[DFT-r2SCAN] Tl2IrF6 (P-3m1, No. 164): in-plane (ab) hole effective mass = 13 m₀
[DFT-r2SCAN] AgAu7In2Sb2 (C2/m, No. 12): ε_2 at 3 eV excluding the intraband (Drude) term = 6.8, ε_2 at 5 eV excluding the intraband (Drude) term = 4.2